Computed values

We ran r2SCAN+rVV10 on In1 La1 S4 Sr2 (space group P4/mmm, No. 123) and found that its net magnetic moment μ is 0.00 Bohr magnetons per atom.

We ran a test of r2SCAN+U's magnetic order (no splitting calculated) on CsCoCrF6 (space group Imma) and found that its mean altermagnetic spin-splitting energy calculated with the HSE06 hybrid functional is 0.000 eV.

When Cs1 I1 S3 (space group R3m, No. 160) is calculated with DFT-r2SCAN, the net magnetic moment μ is 0.00 Bohr magnetons per atom.

We ran DFT-r2SCAN on Co1 La2 Mn1 O6 (space group P21/m, No. 11) and found that its density ρ is 7.00 g/cc, its E_hull (compound itself excluded from the hull) is 23 meV/atom, its atomization energy per atom is 6.09 eV/atom and its electronic DOS g(EF) is 0.07 per eV per atom.

When O4 Sc1 W1 (space group P21/c, No. 14) is calculated with a test of r2SCAN+U's magnetic order (no splitting calculated), the mean altermagnetic spin-splitting energy calculated with the HSE06 hybrid functional is 0.000 eV.

We ran DFT-PBE on Cr4GeS8 (space group F-43m) and found that its density ρ is 3.75 g/cc, its E_hull (compound itself excluded from the hull) is 12 meV/atom, its atomization energy per atom is 4.07 eV/atom and its electronic DOS g(EF) is 0.11 per eV per atom.

When KOH·2H2O (space group Amm2, No. 38) is calculated with r2SCAN+rVV10, the calculated electronic band gap is 4.89 eV.

When NaLiEu2As2 (space group Ibam) is calculated with DFT-r2SCAN, the density ρ is 5.51 g/cc, the E_hull (compound itself excluded from the hull) is 42 meV/atom, the atomization energy per atom is 3.21 eV/atom and the electronic DOS g(EF) is 0.16 per eV per atom.